Computed values

Task: estimate the r2SCAN on r2SCAN+rVV10 geometries result for Mg_Ga at the 180° domain wall parallel to (11-20) in hexagonal wurtzite GaN (the armchair inversion boundary, charge -1, one defect per 114 Å² of wall, wall moving held flat) (remark: not checked against measurements).
Answer: domain-wall motion barrier without the defect, for the same wall area 2.256 eV

Task: estimate the r2SCAN+rVV10 result for substitutional magnesium at the Hf site in the 180° polarization domain wall lying on (100) in Pca2_1 HfO2 (with the tetragonal pattern kept and the polar layers in register, charge -2, defect at (0, 0, 0) of the non-polar parent's cell, one defect per 51 Å² of wall, wall moving with oxygen staying in its cation tetrahedron) (remark: not checked against measurements; depends on the cell's width).
Answer: domain-wall motion barrier without the defect, for the same wall area 0.308 eV